* YGaTe$_2$ (space group No. 38): HSE06 calculated band gap 0.57 eV
* RaSrS$_2$ (space group No. 166): DD-r²SCANH calculated band gap 4.09 eV